compound & system & functional & remark & result \\
\hline
O* + HCl* → OH* + Cl* on IrSi(011) (Si termination, cell axes b < a < c) & - & r2SCAN+rVV10//rev-vdW-DF2 & not checked against measurements & reaction energy (each species adsorbed separately) -2.72 eV \\
bare Mo(110) slab & reaction Ru(tmm)(CO)3 → Ru(tmm)(CO)2* + CO* (Ru(tmm)(CO)3 = tricarbonyl(trimethylenemethane)ruthenium) at a full inhibitor layer of butanal (bound by butanal → C4H7O* + ½ H2; 5.9 per nm²), less one molecule per cell,, lateral cell area: 1.54 nm² & r2SCAN+rVV10 & not checked against measurements; a spectator ligand has slipped on or left its metal; the inhibitors move aside, over an unknown barrier & reaction energy (from the separated reactants to the adsorbed products) 0.12 eV \\
clean TiN(100) surface & reaction Mo(PhEt)2 → Mo(PhEt)* + PhEt* (Mo(PhEt)2 = bis(ethylbenzene)molybdenum) at a full inhibitor layer of ethanol (bound by EtOH → C2H5O* + ½ H2; 6.7 per nm²), less one molecule per cell,, lateral cell area: 1.78 nm² & optB88-vdW//r2SCAN+rVV10 & not checked against measurements & reaction energy (from the separated reactants to the adsorbed products) -0.66 eV \\
RuF5* + B* → RuF4* + BF* on Ru(0001) & - & RPBE//rev-vdW-DF2 & this method puts whole depositions too far uphill & reaction energy (each species adsorbed separately) -1.75 eV \\
dissociation of adsorbed C$_2$H$_5$ into adsorbed CH$_3$ and CH$_2$ on the Al-terminated Al$_3$Ti(110) surface & - & rev-vdW-DF2 & not checked against measurements & reaction energy (each species adsorbed separately) 0.15 eV \\
amorphous Al2SiO5 & reaction Si-O + HF → Si-F + H-O of one molecule with one Si-O bond, lowest found in a search over such bonds & r2SCAN+rVV10 & this method missed its lab check on reaction energies; a learned potential made the glass; the search is unsure in glasses with a metal & reaction energy (from the free gas and the empty glass, negative if favourable) -1.21 eV \\
Al(CH$_3$)Cl(a) → AlCl(a) + CH$_3$(a), Al$_3$Sc(111), Al/Sc termination & - & r2SCAN+rVV10//rev-vdW-DF2 & this method puts whole depositions too far uphill & reaction energy (each species adsorbed separately) 0.28 eV \\
the reaction CH3N(C)CHCN(CH)CH3* → CH3N(C)CHCN(C)CH3* + H* on Co(0001) & - & rev-vdW-DF2 & not checked against measurements & reaction energy (each species adsorbed separately) -0.31 eV \\
the reaction SiF2N(CH3)2* → N(CH3)2* + SiF2* on Si-terminated Mo3Si(110) & - & r2SCAN+rVV10//rev-vdW-DF2 & not checked against measurements & reaction energy (each species adsorbed separately) 0.74 eV \\
surface step Ir(CH$_2$CHCH$_2$)* + H* → Ir* + CH$_3$CHCH$_2$* on an Ir(211) surface & - & RPBE//rev-vdW-DF2 & this method puts whole depositions too far uphill & reaction energy (each species adsorbed separately) 0.59 eV \\
F atom transfer from adsorbed AlH(CH$_3$)$_2$F to the Al-terminated RuAl(100) surface, leaving AlH(CH$_3$)$_2$* & - & RPBE//rev-vdW-DF2 & this method puts whole depositions too far uphill & reaction energy (each species adsorbed separately) 0.08 eV \\
I ligand detachment on Al-terminated Al$_3$Ta(110) (Al(N(CH$_3$)$_2$)I → Al(N(CH$_3$)$_2$) + I, all species adsorbed) & - & rev-vdW-DF2 & this method puts whole depositions too far uphill & reaction energy (each species adsorbed separately) 0.65 eV \\
(0001) surface of titanium carrying 0.8 Cl per nm² on the terrace & etch step *TiCl2 + *Cl → TiCl3(g) (the Ti is an adatom, and takes Cl from the terrace), lateral cell area of 1.19 nm² & RPBE//r2SCAN+rVV10 & not checked against measurements; its electronic state is in doubt; other bonds change too; r2SCAN+rVV10's magnetism here may be an artefact & reaction energy (to the adsorbed products, before desorption) 0.17 eV \\
monoclinic ZrO$_2$($\bar{1}$11), hydroxylated (4.5 bridging OH per nm²) & reaction [C6H6N]* + Ru(tmm)(CO)3 → [C6H6N]Ru(tmm)(CO)2* + CO (Ru(tmm)(CO)3 = tricarbonyl(trimethylenemethane)ruthenium) at a full inhibitor layer of aniline (bound by aniline + OH* → C6H6N* + H2O; 2.3 per nm²), lateral cell area: 1.33 nm² & HSE06-D3(BJ)//r2SCAN+rVV10 & not checked against measurements & reaction energy (from the separated reactants to the adsorbed products) 0.51 eV \\
the reaction vtms* → Si(CH3)2(CHCH2)* + CH3* on Cu(111) & vtms: vinyltrimethylsilane, SiC5H12 & rev-vdW-DF2 & not checked against measurements & reaction energy (each species adsorbed separately) 0.35 eV \\
Me-amd* + HCOOH* → HMe-amd* + HCOO* on the Ni(111) surface & HMe-amd: N,N'-dimethylacetamidine, Me-amd: N,N'-dimethylacetamidinate & r2SCAN+rVV10//rev-vdW-DF2 & not checked against measurements & reaction energy (each species adsorbed separately) -0.54 eV \\
the reaction SiCH3* + H* → CH4* + Si* on Si-terminated tetragonal MoSi2(112) precovered with 14.5 O per nm² & 1.24 nm² cell & RPBE//rev-vdW-DF2 & not checked against measurements; the surface itself rearranges; the layer rearranges into a higher form than its reference, and a lower one may exist; the layer has a lower arrangement that the search missed; may include a further rebuilding of the surface; the products may have a lower form, or attract & reaction energy (each species adsorbed separately) 0.62 eV \\
the reaction IrF5* + AlH3F* → IrHF5* + AlH2F* on Al/Ir-terminated IrAl(110) & - & rev-vdW-DF2 & this method puts whole depositions too far uphill; a bond is so stretched that an adsorbate may be little more than its pieces & reaction energy (each species adsorbed separately) 0.55 eV \\
SiH$_3$SiH$_2$SiH$_2$(a) → SiH$_3$SiH$_2$(a) + SiH$_2$(a), NiSi(111), Ni/Si termination & - & RPBE//rev-vdW-DF2 & not checked against measurements & reaction energy (each species adsorbed separately) -0.67 eV \\
β-Si$_3$N$_4$(0001) functionalized with Si-H (6.0 nm⁻²) and NH (6.0 nm⁻²) & reaction Si-H* + BuSH → Si-SBu* + H2 (BuSH = butanethiol), lateral cell area: 1.50 nm² & ωB97M-V//r2SCAN+rVV10 with a CCSD(T) cluster correction & not checked against measurements & reaction energy (from the separated reactants to the adsorbed products) -0.77 eV; reaction energy (from the separated reactants to the separated products) -0.69 eV; desorption energy of the gaseous product 0.08 eV \\
NiSi$_2$(111) surface reaction SiHN(C(CH$_3$)(NCH(CH$_3$)$_2$))(CH(CH$_3$)$_2$) → iPr-amd + SiH (Si termination, all species adsorbed) & iPr-amd: N,N'-diisopropylacetamidinate & RPBE//rev-vdW-DF2 & not checked against measurements & reaction energy (each species adsorbed separately) -0.11 eV \\
(0001) surface of rhenium carrying 1.0 Br per nm² on the terrace & etch step *ReBr + *Br → ReBr2(g) (the Re is an adatom, and takes Br from the terrace), lateral cell area of 1.05 nm² & RPBE//r2SCAN+rVV10 & not checked against measurements & reaction energy (to the adsorbed products, before desorption) 0.33 eV \\
amorphous SiO2 with 4.1 OH per nm² & reaction [C7H17NO2Si]H* + Hf(NMe2)4 → [C7H17NO2Si]Hf(NMe2)3* + HNMe2 (Hf(NMe2)4 = tetrakis(dimethylamido)hafnium) at a full inhibitor layer of (3-aminopropyl)triethoxysilane (bound by APTES + H* → SiC7H18NO2* + C2H6O; 1.4 per nm²), less one molecule per cell,, 1.45 nm² cell & rev-vdW-DF2//r2SCAN+rVV10 & not checked against measurements; one patch of a glass that a learned potential made; other bonds change too; the slab has a lower form & reaction energy (from the separated reactants to the adsorbed products) -0.70 eV; reaction energy (from the separated reactants to the separated products) -0.04 eV \\
bare Pt(111) slab & reaction [C4H9S]* + MoO2Cl2 → Cl* + [C4H9S]MoO2Cl at a full inhibitor layer of butanethiol (bound by BuSH → C4H9S* + ½ H2; 5.4 per nm²), less one molecule per cell,, lateral cell area: 1.67 nm² & r2SCAN+rVV10 & not checked against measurements; the separated products may be too high & reaction energy (from the separated reactants to the separated products) 1.32 eV \\